{"formula": "SbTe", "sg": "P-3m1", "case": "point defect Ti_Sb (site 3 of 3), 1 in 18", "xc": "PET-OMat-S+D3(BJ) (machine-learned potential)", "ΔE_sub [eV]": 0.34}
{"formula": "Ti3Al", "sg": "Pmmn", "xc": "r²SCAN", "a [angstrom]": 4.650, "b-axis length [angstrom]": 5.586, "lattice constant c [angstrom]": 5.124, "mass per unit volume [g/cm3]": 4.256, "average distance from each atom to its closest neighbor [angstrom]": 2.782, "minimum distance between any two atoms [angstrom]": 2.767, "experimental value": "Ti3Al (D0_19, P63/mmc): density 4.1 g/cm³"}